Calculated properties

Within a model fitted to full electron-phonon transport (PBEsol, on bands fitted to HSE06's, with spin-orbit coupling), Mg2Ga2Se4S in P-3m1 is found to have a peak directionally averaged thermoelectric power factor for holes, predicted by a model fit to full matrix elements of 2.1 μW/(cm K²).
Within r2SCAN+D4, 1T-HfSe2 in P-3m1 is found to have a shear modulus G of 22 GPa and a Young's modulus of elasticity of 53 GPa.
tetragonal AgInS2 in P-4m2 was studied in r2SCAN+rVV10, where its magnetic moment equals 0.0 μB/atom.
ZrTi3Al4 in P4/mmm was studied in r²SCAN, where its shear modulus G equals 69 GPa and its Young's modulus of elasticity equals 172 GPa.
orthorhombic CdBe2Se3 in Cmc21 (temperature: 900, bands: hse06, carriers: electrons, doping: 19) was studied in r2SCAN's bands fitted to HSE06's (with spin-orbit coupling), where its HSE06 band gap of the underlying bands, including spin–orbit coupling equals 3.29 eV.
BaLa2PdO5 in P4/mbm was studied in HSE06, where its calculated VBM–CBM gap equals 4.3 eV.
Within Eliashberg theory (on r2SCAN's linear response, with PBEsol's spin-orbit correction), SrAu2Al2 in P4/nmm is found to have an electronic heat capacity coefficient calculated with r2SCAN, after any correction for spin-orbit interaction of 7.90 mJ/(mol K²), an anisotropic Eliashberg Tc with the r2SCAN functional (incl. SOC correction, if any) of 1.0 K, an electron-phonon coupling constant of 0.54, a superconducting transition temperature from isotropic Eliashberg theory of 0.9 K, a defect-free London length λ_L calculated with r2SCAN, including the spin-orbit correction if any of 53 nm and a clean-limit coherence length (r2SCAN, with any SOC correction) of 606 nm.
Cu2WO5 in C2/m was studied in r²SCAN, where its calculated smallest direct band-gap energy E_g,dir equals 1.16 eV.
hexagonal Fe3Ni in P63/mmc was studied in r²SCAN, where its formation energy per atom equals 0.1 eV per atom.
Within r²SCAN, tetragonal SnTe2 in I-42d is found to have a shear modulus G of 7 GPa and a Young's modulus of elasticity of 18 GPa.
Within ensemble Monte Carlo (on r2SCAN's valleys corrected by HSE06, with an input set by hand), orthorhombic Ca2ZrO4 in Pbam (bands: hse06, direction: fastest, kelvin: 300, field: 300, length: 50, mass: 1.0) (remark: with an input chosen by hand) is found to have an electron peak velocity v_peak of 0.91 10⁷ cm/s, a field strength at which the electron drift velocity rises to 90% of its maximum of 2200 kV/cm, a relative decrease in electron velocity between the peak-velocity field and twice that field of 6 %, a drift velocity of electrons in an electric field of 300 kV/cm of 0.34 10⁷ cm/s, a mean electron energy ⟨E⟩ (F = 300 kV/cm) of 0.046 eV and an average electron velocity over the first 50 nm at 300 kV/cm of 0.334 10⁷ cm/s.
Within PBEsol, Cr5SiB2 in I4/mcm is found to have a magnetic moment of 0.0 μB/atom.
trigonal MnCuSb2 in P-3m1 was studied in r²SCAN, where its mean interband contribution to Im ε between 800 and 2500 nm equals 45.3, its volume-normalized absorption cross-section of a small spherical particle in water, averaged over λ = 700–1350 nm equals 3.8 μm² per μm³ and its volume-normalized absorption cross-section of a small spherical particle in water, averaged over λ = 400–700 nm equals 16.5 μm² per μm³.
orthorhombic Th2Pt3Al5 in Cmc21 was studied in r²SCAN, where its shear modulus G equals 54 GPa and its Young's modulus of elasticity equals 142 GPa.
Ge2S3 in Pnma was studied in TASK, where its calculated VBM–CBM gap equals 0.9 eV.
tetragonal Ca2Ru5Ga9 in I4/mmm was studied in r²SCAN, where its λ × mean-squared phonon energy from r2SCAN (SOC correction included, if any) equals 88 meV² and its ω_log equals 17.2 meV.
hexagonal PdBi(21-30) in P63/mmc was studied in r²SCAN, where its surface energy equals 0.8 J/m^2.
Within r²SCAN, Sr2Ti3O8 in C2/m is found to have a mass density of 4.29 g/cc, an energy relative to competing phases of 46 meV per atom and a cohesive energy E_c of 6.48 eV per atom.
orthorhombic HfMnGe in Pnma was studied in r²SCAN (remark: only rough, in a semimetal), where its principal plasma energy ratio ħω_p,mid/ħω_p,max equals 0.89.
orthorhombic NbIBr3 in Immm was studied in r2SCAN+rVV10, where its magnetic moment equals 0.0 μB/atom.
monoclinic AlTi2O5(1 0 1) in C2/m was studied in r²SCAN, where its work function φ equals 3.3 eV.
Within r²SCAN, orthorhombic Mg6Ag5Tl in Cmmm is found to have a shear modulus G of 29 GPa and a Young's modulus of elasticity of 75 GPa.
orthorhombic Mg2Ni2Sn(1 1 2) in Immm (no spin) was studied in r2SCAN+rVV10 (remark: perhaps lowered by a distortion), where its surface energy equals 1.2 J/m^2.
Within PBEsol, from the optical spectrum, rhombohedral La2Te in R-3m (wavelength: 633, thickness: 10) is found to have a Drude plasma energy ħω_p of 2.28 eV.
orthorhombic SrMgAg2 in Pnma was studied in r²SCAN, where its shear modulus G equals 15 GPa and its Young's modulus of elasticity equals 39 GPa.
Within G0W0 from r2SCAN (with r2SCAN's spin-orbit coupling added), rhombohedral BaTiO3 in R3m is found to have a calculated G0W0+SOC direct band gap of 4.60 eV and a calculated E_g,dir − E_g (G0W0+SOC) of 0.36 eV.
Within r2SCAN, intrinsic part, bands filled at 300 K, La2Ru3Ge5 in Ibam is found to have an unconventional spin Hall conductivity (r²SCAN, spin polarisation along the spin flow) of 115 ħ/e S/cm and a σ_SH (r2SCAN) of 106 ħ/e S/cm.
Within r2SCAN, with independent particles, orthorhombic NaRh2O4 in Pnma is found to have a film extinction coefficient at 248 nm of 1.30 and a n (film, λ = 248 nm) of 2.53.
rhombohedral Sc2GeTe4(0001) in R-3m was studied in r2SCAN+rVV10, where its IP equals 5.7 eV.
tetragonal Zn2SiSe4 in I-42m was studied in HSE06, where its calculated smallest direct band-gap energy E_g,dir equals 3.21 eV, its calculated band gap in the presence of spin-orbit coupling equals 3.03 eV, its mass density equals 4.63 g/cc and its energy relative to competing phases equals 22 meV per atom.
trigonal LuAgTe2 in P3m1 was studied in r2SCANh, of the electrons alone, at long wavelengths, where its birefringence magnitude equals 0.066 and its optical index n equals 2.814.
Within r²SCAN, Ca2Pd2In in C2/c is found to have a r2SCAN square-wire resistivity ρ (w = 8 nm, T = 300 K, any SOC correction included) of 39.5 uOhm cm, a r2SCAN Drude scattering time τ of electrons at 300 K, including any SOC correction of 28.1 fs, a ρ_ph(77 K) from Ziman's formula (r2SCAN, with any SOC correction) of 3.85 uOhm cm, a ħω_p (r2SCAN, incl. any SOC correction) of 2.95 eV, a temperature coefficient of the phonon-limited resistivity at 300 K (r2SCAN, with any spin-orbit correction) of 0.349 % per K and a resistivity anisotropy ρ_max/ρ_min (r2SCAN, with any spin-orbit correction) of 2.43.